Simulation summary

Within PBEsol, Al2NP in P3m1 (at 1.5 GPa) is found to have a wavenumber of the lowest-lying optical phonon at the Brillouin zone centre (negative if imaginary) of 60.07 cm-1.